Calculated properties

Within r2SCAN ΔSCF on r2SCAN+rVV10 geometries, a C atom (bonded to 3 H and N; one of 6 alike) of intact adsorbed As(NMe2)3 on clean (111) surface of copper (areal coverage of 1.14 per square nanometer) (remark: not checked against measurements) is found to have an initial-state part of the C 1s shift (relative to C bonded to 3 H and N in gaseous As(NMe2)3, after adding the adsorbate-free surface's work function) of 1.67 eV.

Within r2SCAN ΔSCF on r2SCAN+rVV10 geometries, a C atom (bonded to 3 H and N; one of 8 alike) of intact adsorbed Hf(NMe2)4 on clean (110) surface of molybdenum (areal coverage of 0.89 per square nanometer) (remark: not checked against measurements) is found to have an initial-state part of the C 1s shift (relative to C bonded to 3 H and N in gaseous Hf(NMe2)4, a mean over 8 such atoms, after adding the adsorbate-free surface's work function) of 1.83 eV.

Within r2SCAN ΔSCF on r2SCAN+rVV10 geometries, a C atom (bonded to O and 2 C; one of 2 alike) of intact adsorbed acetylacetone (enol) on F-covered AlN(0001) (3 F per 4 topmost Al) (areal coverage of 1.00 per square nanometer) (remark: not checked against measurements; the slab has an unscreened polarization field; a bond of the surface opens) is found to have an initial-state part of the C 1s shift (relative to C bonded to O and 2 C in gaseous Hacac, C-O 1.25 Å, C-C 1.43 to 1.50 Å) of 2.12 eV.

Within r2SCAN ΔSCF on r2SCAN+rVV10 geometries, a C atom (in C2F3O2; bonded to 3 F and C) of reacted CF3COOH (split into C2F3O2 (on Cu) and H (on O)) on bare Cu₂O (111) substrate (areal coverage of 0.81 per square nanometer) (remark: not checked against measurements; another termination may be more stable; the surface is metastable, as it has a lower form; includes a rearrangement of the slab; other products may be lower) is found to have an initial-state contribution to the C 1s core-level shift relative to C bonded to 3 F and C in gas-phase CF₃COOH of -0.65 eV.

Within r2SCAN ΔSCF on r2SCAN+rVV10 geometries, a C atom (bonded to 3 H and C; one of 6 alike) of intact adsorbed SiH2(NHtBu)2 on bare NiSi(010), in the setting Pnma, whose b is the shortest axis (coverage 0.44 per nm²) (remark: not checked against measurements; the thin slab distorts; the surface is metastable, as it has a lower form) is found to have an initial-state part of the C 1s shift (relative to C bonded to 3 H and C in gaseous SiH2(NHtBu)2, after adding the adsorbate-free surface's work function) of 1.14 eV.